an isolated pair of neutral O and Cu atoms, lowest electronic state found, head-on collision, by centre-of-mass energy | scalar-relativistic LDA (remark: not checked against measurements) | r_min(E = 1000 eV): 0.3855 Å | r_min(E = 3000 eV): 0.2423 Å
dissociation of adsorbed Mo(cyclo[C(CHCH3)CHCHCHCH]) into Mo* and cyclo[C(CHCH3)CHCHCHCH]* on Mo(110) | harmonic transition-state theory on rev-vdW-DF2 (remark: this method missed its lab check on barriers; the barrier may be far too high, as the path may not begin at the reactant's lowest pose) | log10(k_f/s⁻¹) at 200 °C: 8.6 | log10(k_f/s⁻¹) at 300 °C: 9.4 | log10(k_f/s⁻¹) at 400 °C: 10.0 | base-10 logarithm of the per-site reverse rate constant in s⁻¹ at 300 °C and unit coverages: 8.8